{"compound": "Si5C3Ge2", "space_group": "I-4m2", "method": "PW91", "remark": "doubtful: it includes the strain energy of another functional's geometry", "formation energy [eV/atom]": 0.23}
{"compound": "orthorhombic tridymite (SiO2)", "space_group": "C2221", "system": "(110) surface, 4.4 Å film", "method": "DFT (LDA)", "surface energy [J/m2]": 0.73, "measured": "SiO2 (amorphous): mean surface energy 0.259 J/m² (296 K, surface in air, HF solution calorimetry)"}
{"compound": "ε-FeSi-type nickel monosilicide", "system": "(001) surface plane, 8.9 Å thick film", "method": "DFT-PBEsol", "work function [eV]": 4.80, "measured": "NiSi (Pnma): work function 4.82 eV"}
{"compound": "orthorhombic boron nitride", "space_group": "Fmm2, no. 42", "system": "neutral point defect V(N), supercell size: 24 atoms", "method": "DFT-PBE", "net spin moment of the cell [μB]": 0.967, "largest spin moment on one atom [μB]": 0.322}
{"compound": "CrSi2", "space_group": "P6422", "system": "(0001) surface, 12.7 Å film", "method": "DFT-r2SCAN", "remark": "doubtful", "calculated band gap [eV]": 0.00, "measured": "bulk CrSi2 (P6222): band gap 0.3 eV (300 K)"}
{"compound": "tetragonal Y5Sc3In4N12", "space_group": "I-4m2, no. 119", "method": "HSEsol", "calculated band gap [eV]": 1.44}
{"compound": "PtSeS", "system": "two-dimensional (2D) nanosheet", "method": "LAK", "ionization potential [eV]": 6.29}
{"compound": "monoclinic Ru3IrO8", "space_group": "C2/m, no. 12", "system": "neutral point defect V(O) (site 3 of 3), supercell size: 24 atoms", "method": "PBE+rVV10L", "density of states within about 0.4 eV of the Fermi level [states/eV per atom]": 0.606}